compound & space group & case & lab value & method & remark & result \\
\hline
Mg2HfTa3N6 & P63/mcm & - & - & r2SCAN meta-GGA & - & volume 10.5 Å³/atom \\
Nb4AlC3 MAX phase & - & - & - & r2SCAN meta-GGA & - & volume 13.0 Å³/atom \\
rhombohedral lithium tantalum oxide Li2Ta4O11 & R-3c, No. 167 & - & - & HSE06 hybrid DFT & - & volume 12.0 Å³/atom \\
monoclinic Ga2S3 & Cc & - & Ga2S3 (γ, F-43m): static permittivity = 7.5 (298 K, infrared reflectivity) & r2SCAN meta-GGA & - & static dielectric constant 9.1 \\
orthorhombic ScHf2Ga3 intermetallic & Imm2, No. 44 & - & - & r2SCAN meta-GGA & - & formation energy -0.61 eV/atom \\
Sr3AlAs3 & Cmce & - & - & DFT (PBEsol) & - & formation energy -1.06 eV/atom \\
cubic PdSbAs & P213, No. 198 & - & - & r²SCAN+rVV10 & - & magnetic moment 0.00 μB/atom \\
monoclinic MoRu2 intermetallic & C2/m, No. 12 & (100) face & - & r2SCAN meta-GGA & - & surface energy 3.05 J/m2 \\
cubic Ba2CdTeO6 & Fm-3m, No. 225 & - & - & r²SCAN+rVV10 & - & volume 14.5 Å³/atom \\
cotunnite-type CaF2 & - & Mg at an interstitial site (Mg_i) & - & the study of a defect (r²SCAN, against HSE06's band edges) & - & defect's formation energy in mid-gap, under the growth that favours it 0.14 eV; interstitial's formation energy in mid-gap, from its element 0.14 eV \\
ilmenite-type MgGeO3 & R-3, No. 148 & - & - & r²SCAN, without spin-orbit coupling, at 300 K & - & density-of-states mass of the electrons 0.36 mₑ; density-of-states mass of the holes 10.87 mₑ \\
Na2CdSnS4 & I-4 & - & - & r²SCAN+rVV10 & - & formation energy -0.94 eV/atom \\
cubic manganese ruthenium silicide Mn2RuSi & F-43m, No. 216 & - & - & r2SCAN meta-GGA & - & mean energy of a set of vacancies 0.45 eV \\
rhombohedral scandium zirconium oxide Sc2Zr5O13 & R3, No. 146 & - & - & r2SCAN meta-GGA & - & bulk modulus 211 GPa \\
tetragonal magnesium cobalt oxide MgCoO2 & P4/mmm, No. 123 & - & - & r²SCAN+U+rVV10 & - & largest atomic moment 2.57 μB; magnetisation 0.00 T; lead of parallel spins over the best other order -91 meV per magnetic atom \\
monoclinic Zr5Bi intermetallic & C2/m, No. 12 & - & - & r2SCAN meta-GGA & - & magnetic moment 0.00 μB/atom \\
Ti2VPd & P4/mmm & - & - & r2SCAN meta-GGA & - & bulk modulus 140 GPa \\
orthorhombic strontium lanthanum manganese oxide Sr3LaMn2O8 & Amm2, No. 38 & - & - & r2SCAN meta-GGA & the magnetic order is undecided & largest atomic moment 2.97 μB; magnetisation 0.44 T; size of the spin polarisation at Fermi level 100 %; lead of parallel spins over the best other order 1 meV per magnetic atom \\
orthorhombic ruthenium iridium platinum boride Ru2Ir2PtB5 (010) surface & Imm2, No. 44 & - & - & RPBE & on the PtB side of (010), next to B, Ir and Pt & barrier to splitting gaseous N2 in RPBE 2.63 eV; transition-state energy for splitting N2 in RPBE 2.631 eV; energy of N2's fragments side by side in RPBE 2.01 eV \\
hexagonal niobium telluride Nb3Te4 (12-30) surface & P63/m, No. 176 & - & - & DFT (PBEsol) & - & surface energy 0.71 J/m2 \\
Na2ZrGe2O7 & P-1 & neutral O vacancy, O-rich & - & r2SCAN meta-GGA & - & formation energy 3.81 eV \\
orthorhombic Rb2Pt(CN)4 & Imma, No. 74 & - & - & r2SCAN meta-GGA & - & density 3.36 g/cm³; energy above competing phases -7 meV/atom; cohesive energy 5.43 eV/atom \\
monoclinic NaSmCoWO6 & P21, No. 4 & - & - & r²SCAN+rVV10 & - & shear modulus 64 GPa; Young's modulus 169 GPa \\
Hf2Ga2Al & Fdd2 & (011) surface & - & r2SCAN meta-GGA & - & surface energy 1.95 J/m2 \\
orthorhombic manganese vanadium oxide MnVO4 & Cmcm, No. 63 & - & - & r²SCAN+U & - & magnetic moment 0.00 μB/atom \\
hexagonal gallium zirconium nitride GaZr4N3 (0001) surface & P63/mmc, No. 194 & - & - & the study of adsorption in HSE06+D4 (starting from r²SCAN's structures) & - & adsorption energy of N by HSE06+D4 -2.80 eV \\
keutschite (AgCu2AsS4) & - & (001) face & - & r2SCAN meta-GGA & - & ionization potential 5.23 eV \\
orthorhombic yttrium carbide Y4C5 (110) surface & Pbam, No. 55 & - & - & RPBE & - & adsorption energy of whole H2 in RPBE -0.07 eV \\
Hf2SiAs3 & P-4m2 & (001) surface & - & r2SCAN meta-GGA & on (001), C next to Hf, O to As and Hf & energy of CO2's fragments side by side in r2SCAN 1.24 eV \\
Nb3Co2Si & Fd-3m & - & - & r2SCAN meta-GGA & - & formation energy -0.34 eV/atom \\
tetragonal praseodymium mercury oxide Pr2HgO2 & I4/mmm, No. 139 & - & - & r2SCAN meta-GGA & - & density 7.93 g/cm³; energy above competing phases 5 meV/atom; states at Fermi level 0.29 per eV per atom \\
orthorhombic barium calcium mercury telluride BaCaHgTe3 & Cmcm, No. 63 & - & - & HSE06 hybrid DFT & - & calculated band gap 1.62 eV \\